Computed values

Calculations on Sc$_4$PtAl$_3$ (No. 123) with r2SCAN yield a (ρλ)_max (worst transport axis) of 37.0 ×10⁻¹⁶ Ω m².
With HSE06+SOC, we obtain for Ba$_2$BiInO$_6$ (No. 225) an n-type DOS effective mass of 0.15 mₑ, an effective density of states at the conduction band edge at 300 K of 1.4e+18 per cm³, a hole effective mass m$_h$* of 0.92 mₑ, an effective hole mass for density of states calculations of 5.2 mₑ and a N$_v$ at 300 K of 3e+20 per cm³.
Calculations on MgPdPtAl (F-43m) with r2SCAN yield an elastic stiffness constant C$_{11}$ of 171 GPa, an elastic stiffness constant C$_{12}$ of 144 GPa and an elastic stiffness constant C$_{44}$ of 79.4 GPa.
Calculations on HfIrAl$_5$ (No. 123) with r2SCAN yield an incompressibility of 130 GPa.
Calculations on ScAu$_3$ (No. 139) with r2SCAN yield a reflectance at 450 nm of 41 %, a reflectance at 550 nm of 41 %, a reflectance at 633 nm of 51 % and a reflectance at 650 nm of 53 %.
Calculations on Pd2PtAu2 (R-3m) with r2SCAN yield a D(E$_F$) of 0.83 per eV per atom.
With r2SCAN, we obtain for LaY$_2$Ga$_6$ (No. 191) a real part of the dielectric constant at a wavelength of 633 nm of 0.51 and an imaginary part of the dielectric function at 633 nm of 21.
With r2SCAN, we obtain for YSi$_4$B$_{18}$C (No. 12) an effective mass of holes in the [101] direction of 0.62 mₑ, a hole effective mass along b of 1.0 mₑ and a hole band mass in a direction inclined at 23° to [001] of 1.3 mₑ.